{"formula": "elpasolite YNaCs2Cl6", "case": "neutral vacant chlorine site (Va_Cl), relative to the pure elements, supercell of 30 atoms", "xc": "DFT (LDA)", "remark": "doubtful: it includes the strain energy of another functional's geometry", "defect formation energy [eV]": 4.91}
{"formula": "tetragonal CuAgMg4 (100) surface", "sg": "I422", "case": "t_film = 16.2 Å", "xc": "DFT-r2SCAN", "mean distance to the nearest neighbour [Å]": 2.725, "distance between the film's outermost nuclei [Å]": 14.94, "shortest distance between two atoms [Å]": 2.666}